First-principles data

r²SCAN gives a W_Ti center in cubic TiFe4In in F-43m (1 out of 4) (remark: doubtful) a D(E) averaged from about 0.4 eV below to about 0.4 eV above E_F of 0.732 states/eV per atom, an electron spin polarization in an energy window around E_F of -22.09 %, a total spin moment per cell of 31.78 μ_B and a maximum site-projected spin moment of 2.483 μ_B.